First-principles data

We ran HSEsol on the (010) surface of In2Ga2As3Sb (Cm) (4.2 Å film) and found that its calculated energy band gap is 2.10 eV.
When a 2D sheet of BiNO4 (Aem2, No. 39) (1 layer thick) is calculated with HSE06+D3, the energy of cleavage is 0.18 J m⁻².
We ran PBEsol on the (110) surface plane of Co2AgAl3 (P4/mmm, No. 123) (film thickness 10.0 Å) and found that its vacuum work function is 4.80 eV.
When the (001) surface of FeAl (Imma) (12.3 Å film) is calculated with HSE06 (remark: doubtful: the cells may be in different spin or electronic states, so their differences needn't come from the stated change), the vacuum work function is 4.36 eV.